Simulation summary

α-tungsten trioxide [No. 129], -1.5% biaxial (100) strain at constant perpendicular cell length; PBE0@PBE; theoretical band gap: 2.8 eV [observed: unstrained WO3 (P21/c): band gap = 2.75 eV]
Bi4O3Te3 [No. 5]; PBE+D3(BJ) (remark: doubtful: the gap is so narrow that the bands may be crossed or inverted); theoretical band gap: 0.0 eV
ordered In0.5Ga0.5AlO3 [No. 146], (0001)-plane biaxial strain: -3.6%; PBE+D3(BJ); hole eff. mass (directional harmonic avg.): 2.041 m_e; elastic strain energy: 41.21 meV per atom; mean biaxial stress (tension positive): -19.42 GPa
RuO2 [P42/mnm], -1.2% biaxial strain in the (001) plane; r²SCAN; density of states N(E) averaged over approximately E_F ± 0.2 eV: 0.456 states/eV per atom; elastic strain energy: 4.497 meV per atom; mean biaxial stress (tension positive): -5.644 GPa
TiW [No. 65]; r2SCAN+rVV10; V/N: 16 Å3/atom
Cu3AsSe4 [No. 121], (100)-plane biaxial strain: +0.75%; PET-OMAD-S (machine-learned potential); elastic strain energy: 0.472 meV per atom; mean biaxial stress (tension positive): 0.491 GPa
NiHgF3 [No. 221]; r²SCAN; K_0: 100 GPa
AlAg [P4/nmm]; RPBE; E_form: 0.0 eV/atom
ordered BiTe0.25Se0.75 [No. 166], (0001)-plane biaxial strain: -1%; PBEsol; out-of-plane strain normal to (0001): 1.704 %
W2CoNiSi2 [R-3m]; LDA; theoretical band gap: 0.0 eV
YTaFe4 [No. 187], FM; LDA; magnetic moment per atom: 0.9 μB per atom
Sc5N4P [No. 12], -1.5% axial strain in the [010] direction; PET-OMAD-S (machine-learned potential); elastic strain energy: 2.229 meV per atom; σ_uniaxial (tensile > 0): -3.878 GPa
Si2GeSn [Pmm2]; GFN1-xTB (tight binding); V/N: 25 Å3/atom
BaSrPd4Bi4 [C2/m]; r²SCAN; density of states N(E) averaged over approximately E_F ± 0.2 eV: 0.498 states/eV per atom
Pb2ZrSnO6 [Amm2], -1.5% biaxial strain in the (100) plane; PBEsol; V/N: 14 Å3/atom
TiTaMoSi6 [No. 3]; WC; density of states N(E) averaged over approximately E_F ± 0.2 eV: 0.327 states/eV per atom